[DFT-HSE06] potassium indium phosphide (KInP) in C2/m, no. 12, neutral vacancy on the P sublattice (V_P), 36-atom cell, from the pure elements (remark: doubtful: it includes the strain energy of another functional's geometry): defect formation energy = 2.24 eV
[DFT-r2SCAN] (0 0 1)-oriented CsTeSe3 surface in P21/c, no. 14, 13.1 Å film: surface energy = 0.17 J/m2
[r2SCAN+rVV10] (0 1 0)-oriented Na2CN2 surface in C2/m, no. 12, 14.8 Å film (remark: doubtful: it includes the strain energy of another functional's geometry): surface energy = 0.44 J/m2
[DFT-HSE06] titanium platinum silicide (Ti3Pt4Si4) in Immm, no. 71: density of states within about 0.4 eV of the Fermi level = 0.255 states/eV per atom